According to DFT-PBEsol, AgNiCuBi (P3m1) (on the lattice of AgAuCuBi) has an average nearest-neighbor distance of 2.698 Å and an average nearest-neighbor distance at the 12-coordinate Ni site of 2.953 Å.

At the DFT-PBE level, cubic potassium aluminate (on the lattice of RbAlO2) shows an average nearest-neighbor distance of 2.159 Å and an average nearest-neighbor distance at the 20-coordinate K site of 3.424 Å.

According to DFT-PBEsol, BaFe2S3 (Cmcm) (+1.5% shear strain between [100] and [001]) has an average nearest-neighbor distance of 2.304 Å, a distance from barium to the closest atom in its first coordination shell of 3.165 Å and a longest Ba–neighbour distance in the first coordination sphere of 3.810 Å.

At the rev-vdW-DF2 level, GeGa$_{4}$Te$_{7}$ (P$\bar{3}$m1) (-3% uniaxial strain along [1-100], other dimensions held) shows an average nearest-neighbor distance of 2.783 Å, a distance from gallium to the closest atom in its first coordination shell of 2.722 Å and a longest Ga–neighbour distance in the first coordination sphere of 3.047 Å.

According to DFT-PBE, ordered Sn$_{0.75}$Ge$_{0.25}$O$_{2}$ (Immm) (+2.25% shear strain between [010] and [100]) has an average nearest-neighbor distance of 1.987 Å, a distance from oxygen to the closest atom in its first coordination shell of 1.936 Å and a longest O–neighbour distance in the first coordination sphere of 2.103 Å.

At the DFT-r2SCAN level, Cu$_{2}$ScAlO$_{4}$ (C2/m) (+1% uniaxial strain along [010], other dimensions held) shows an average nearest-neighbor distance of 1.884 Å, a distance from copper to the closest atom in its first coordination shell of 1.846 Å and a longest Cu–neighbour distance in the first coordination sphere of 1.850 Å.

According to DFT-PBE, LiInS2 (Pna21) (+1.5% shear strain between [100] and [010]) has an average nearest-neighbor distance of 2.465 Å, a distance from sulfur to the closest atom in its first coordination shell of 2.451 Å and a longest S–neighbour distance in the first coordination sphere of 2.502 Å.

According to DFT-PBEsol, famatinite-type Cu$_{3}$AsSe$_{4}$ (+1.5% uniaxial strain along [001], other dimensions held) has an average nearest-neighbor distance of 2.388 Å, a distance from selenium to the closest atom in its first coordination shell of 2.372 Å and a longest Se–neighbour distance in the first coordination sphere of 2.484 Å.

According to DFT-PBE, WRu2 (Fd-3m) (on the lattice of NbRu2) has an average nearest-neighbor distance of 2.693 Å and an average nearest-neighbor distance at the 16-coordinate W site of 3.019 Å.

At the DFT (LDA) level, Co$_{3}$Cu$_{3}$Sn$_{2}$ (R3m) (on the lattice of Co3Au3Sn2) shows an average nearest-neighbor distance of 2.499 Å and an average first-shell bond length around the Cu site of 2.715 Å.

At the DFT-PBEsol level, Tl2Ga2SeTe3 (Fmm2) (+1.5% uniaxial strain along [100], other dimensions held) shows an average nearest-neighbor distance of 2.766 Å, a distance from thallium to the closest atom in its first coordination shell of 3.380 Å and a longest Tl–neighbour distance in the first coordination sphere of 3.526 Å.

At the DFT-PBEsol level, a sheet of TaSe2 (+2% uniaxial strain in its plane, at right angles to a shortest lattice vector) shows an average nearest-neighbor distance of 2.586 Å, a thickness d from the bottommost to the topmost atom of 3.324 Å, a distance from selenium to the closest atom in its first coordination shell of 2.586 Å, a longest Se–neighbour distance in the first coordination sphere of 2.605 Å and an in-plane strain perpendicular to the loading direction of -0.649 %.

At the DFT-PBE level, Hf2ZrMoC4 (C2/m) (+4.5% shear strain between [100] and [010]) shows an average nearest-neighbor distance of 2.232 Å, a distance from hafnium to the closest atom in its first coordination shell of 2.257 Å and a longest Hf–neighbour distance in the first coordination sphere of 2.358 Å.

According to DFT-PBEsol, a 2D sheet of HfSTe (+1.2% biaxial strain in its plane) has an average nearest-neighbor distance of 2.643 Å, a thickness d from the bottommost to the topmost atom of 3.156 Å, a distance from sulfur to the closest atom in its first coordination shell of 2.524 Å and a longest S–neighbour distance in the first coordination sphere of 2.524 Å.

At the rev-vdW-DF2 level, Ga$_{2}$PBr (P3m1) (on the lattice of Ga2PCl) shows an average nearest-neighbor distance of 2.553 Å and an average nearest-neighbor distance at the 3-coordinate Br site of 2.784 Å.

At the DFT-PBEsol level, Pd$_{4}$Ni$_{3}$ (R$\bar{3}$m) (+3% biaxial strain in the (0001) plane, other dimensions held) shows an average nearest-neighbor distance of 2.555 Å, a distance from nickel to the closest atom in its first coordination shell of 2.435 Å and a longest Ni–neighbour distance in the first coordination sphere of 2.746 Å.

At the DFT-PBE level, ordered Pt$_{2}$Ge$_{0.5}$Si$_{0.5}$ (P$\bar{6}$m2) (on the lattice of Ru4GeSi) shows an average nearest-neighbor distance of 2.512 Å and an average first-shell bond length around the Pt site of 2.728 Å.

At the DFT-PBE level, Sn$_{3}$SSe$_{2}$ (Immm) (on the lattice of Pb3SSe2) shows an average nearest-neighbor distance of 3.047 Å and an average nearest-neighbor distance at the 6-coordinate Sn site of 3.075 Å.

At the DFT-PBEsol level, MnAgK2F6 (Fm-3m) (on the lattice of Rb2AgMnF6) shows an average nearest-neighbor distance of 2.203 Å and an average nearest-neighbor distance at the 12-coordinate K site of 3.036 Å.

According to DFT-PBE, Sn2GeSeTe2 (P-3m1) (+1.2% shear strain between [0001] and [1-100]) has an average nearest-neighbor distance of 3.015 Å, a distance from tellurium to the closest atom in its first coordination shell of 3.012 Å and a longest Te–neighbour distance in the first coordination sphere of 3.188 Å.

According to DFT-PBEsol, ordered Sn$_{0.5}$Si$_{0.5}$O$_{2}$ (C2) (on the lattice of GeSiO4) has an average nearest-neighbor distance of 1.754 Å and an average nearest-neighbor distance at the 4-coordinate Sn site of 1.950 Å.

According to DFT-PBE, Cu3Sn (Pmmn) (+1.6% biaxial strain in the (001) plane, other dimensions held) has an average nearest-neighbor distance of 2.667 Å, a distance from copper to the closest atom in its first coordination shell of 2.630 Å and a longest Cu–neighbour distance in the first coordination sphere of 3.034 Å.

At the DFT-PBE level, ordered Ga$_{1.5}$Al$_{0.5}$O$_{3}$ (R3) (+3% biaxial strain in the (0001) plane, other dimensions held) shows an average nearest-neighbor distance of 1.971 Å, a distance from oxygen to the closest atom in its first coordination shell of 1.943 Å and a longest O–neighbour distance in the first coordination sphere of 2.168 Å.

At the DFT-r2SCAN level, CdZnSc4O8 (F-43m) (+3% shear strain between [110] and [001]) shows an average nearest-neighbor distance of 2.083 Å, a distance from oxygen to the closest atom in its first coordination shell of 2.039 Å and a longest O–neighbour distance in the first coordination sphere of 2.168 Å.